Sn2Cd3Se2Te3 (R3m, rhombohedral) was studied in HISS, where its theoretical band gap equals 0.00 eV.